Calculated properties

Q: What does r2SCAN+U give for Li2CrVO4 (C2/m)?
A: The formation energy is -2.4 eV/atom.